{"formula": "AlInBi4Se8", "sg": "P2/m", "case": "+2% uniaxial deformation along [100]", "xc": "GGA-PBEsol", "remark": "doubtful: it relaxed to a cell whose proportions differ from the given one's by over 8%", "V/N [Å³/atom]": 26}
{"formula": "VCoNi2Si8", "sg": "R-3m", "case": "P = 6 GPa", "xc": "HSE", "computed band gap [eV]": 0.0}
{"formula": "Mo4Te7Se", "sg": "Cm", "case": "-2.4% (100) biaxial strain", "xc": "r²SCAN+rVV10", "remark": "doubtful", "average electron effective mass [m_0]": 0.46}
{"formula": "Al2Si2O7", "sg": "Fd-3m", "xc": "PET-OMat-S (machine-learned potential)", "lowest zone-center optical phonon frequency (negative if imaginary) [cm-1]": -191.2}
{"formula": "Sc6SnTe4S", "sg": "C2/m", "case": "fixed Sc6GeTe4S cell", "xc": "HSE", "electronic DOS in a window of about ±0.4 eV centered on the Fermi energy [states/eV per atom]": 0.430}
{"formula": "Hf4Sb2AsP", "sg": "P-3m1", "xc": "HISS", "electronic DOS in a window of about ±0.2 eV centered on the Fermi energy [states/eV per atom]": 0.165}
{"formula": "CsLiHgTe2", "sg": "I-4m2", "xc": "r²SCAN", "harmonic average of the effective mass of holes over crystal directions [m_0]": 0.369, "G_VRH [GPa]": 11.35, "Young's modulus E in the Hill approximation [GPa]": 28.56, "elastic constant C11 [GPa]": 43.96, "elastic constant C12 [GPa]": 6.89}
{"formula": "SiO2", "sg": "P-3m1", "xc": "r²SCAN+D3(BJ)", "elastic constant C33 [GPa]": 45.42, "elastic constant C44 [GPa]": 8.18, "isotropic Poisson ratio (VRH)": 0.231, "experiment": "SiO2 (amorphous): Poisson's ratio = 0.17 (glass)"}